First-principles data

SrNb2O6(101) (P2_1/c) on top of BeO(10-10) (P6_3mc)
functional: r²SCAN+rVV10 with HSE06 band edges
VBO (film − the substrate): -0.26 eV
CBO (film − the substrate): -5.34 eV

TiCo3/3C-SiC(001) interface
functional: r²SCAN with HSE06 band edges
remark: this method failed its lab check
barrier height ΦBn: 0.37 eV
barrier height ΦBp: 1.86 eV

AlSb/InAs0.6875Sb0.3125 on GaSb(110)
functional: HSE06 with spin–orbit coupling
remark: a layer has next to no gap
CBO (second layer − the first layer): -1.242 eV
VBO (first layer − the second layer): -0.150 eV
calculated band gap of the first layer: 1.433 eV
calculated band gap of the second layer: 0.041 eV

Mg on H-terminated diamond(001)
functional: DFT (r2SCAN)
interfacial energy σ: 0.79 J/m²

Fe3Al(110) (Fm-3m)/LiC(101) (Immm)
functional: r²SCAN+rVV10
remark: this method failed a lab check: work of separation
work of separation (WoS): 1.28 J/m²

CoSi2 on 4H-SiC(000-1)
functional: r²SCAN with HSE06 band edges
remark: this method failed its lab check
barrier height ΦBn: 1.45 eV
barrier height ΦBp: 1.68 eV
observed: CoSi2 on SiC: Schottky barrier for electrons = 1.05 eV (n-type, lightly doped), Schottky barrier for holes = 1.9 eV (p-type, lightly doped)

β-Al0.75Ga1.25O3/β-AlGaO3 on β-Ga2O3(−201)
functional: a dielectric-dependent hybrid with spin–orbit coupling
CBO (second layer − the first layer): 0.260 eV
calculated band gap of the first layer: 5.731 eV
calculated band gap of the second layer: 6.054 eV

P63/mmc WS2(0001) on P63/mmc GaSe(0001)
functional: r²SCAN+rVV10 with HSE06 band edges
VBO (film − the substrate): -0.12 eV
CBO (film − the substrate): -0.41 eV